DFT results

| Crystal | Space group | Case | Method | Strain energy per atom [meV per atom] | Average in-plane normal stress (+ tensile, − compressive) [GPa] |
|---|---|---|---|---|---|
| rhombohedral LiNO₃ | #167 | +2.4% (0001) biaxial strain | PET-OMAD-S (machine-learned potential) | 3.973 | 2.624 |
| trigonal SiC | #156 | +0.75% (0001) biaxial strain | PBE+D3(BJ) | 2.071 | 4.078 |